Simulation summary

Crystal, Space group, Case, Functional, Remark, Result
InGaZnO4 (indium gallium zinc oxide), P2/m, "Al_Ga-O_i complex, Ga and Zn ordered in rows, charge +1, spin 1/2, about Cs symmetry, nucleus: In with 6 O at 2.13 to 2.36 Å, 2.36 Å from the atom with the most spin", hybrid DFT (HSE06), -, CQ(¹¹⁵In) 214 MHz; asymmetry parameter η 0.35; Voronoi atomic spin population ρ -0.001 electrons; s-orbital spin population in the atom's PAW sphere -0.001 electrons; atomic p spin population ρp (PAW sphere) -0.002 electrons
cubic indium sesquioxide, -, "Si_In-O_i complex, charge 0, spin 1/2, on the In site with 6 O at a mean 2.19 Å, about C1 symmetry, nucleus: In with 6 O at 2.07 to 2.28 Å, 2.07 Å from the atom with the most spin", PBEsol on HSE06 geometries, this charge is never the stable one, CQ(¹¹⁵In) 157 MHz; Voronoi atomic spin population ρ -0.004 electrons